Calculated properties

When Au$_{9}$Zn$_{4}$ (#87) is calculated with r²SCAN, the V/N is 16 Å3/atom.
When Nb2O3 (P6322) is calculated with r²SCAN, the V/N is 12 Å3/atom.
When BaPt$_{2}$Ga$_{5}$ (#71) is calculated with r²SCAN, the V/N is 20 Å3/atom.
We ran r²SCAN on Y3Ge5 (P-62c) and found that its V/N is 21 Å3/atom.